DFT results

formula & space group & functional & Fermi-level DOS projected onto Mn 3d orbitals (per eV per Mn atom) & Fermi-level DOS projected onto Ir 5d orbitals (per eV per Ir atom) & Fermi-level DOS projected onto Ga 4s orbitals (per eV per Ga atom) & Fermi-level DOS projected onto Ga 4p orbitals (per eV per Ga atom) \\
\hline
Ga$_{3}$Ir$_{4}$Mn & No. 47 & r2SCAN & 0.19 & 0.25 & 0.006 & 0.053 \\